{"formula": "self-diffusion along the symmetric tilt grain boundary of hcp Ru (boundary plane (112̄1), tilt axis [11̄00])", "xc": "DFT (PBEsol)", "remark": "the same calculation in r2SCAN missed its lab check", "Em(V_Ru) along [11̄00] [eV]": 1.17, "Em(V_Ru) along [112̄6̄] [eV]": 1.30, "Ru SIA migration energy along [11̄00] [eV]": 0.46, "Ru SIA migration energy along [112̄6̄] [eV]": 0.46}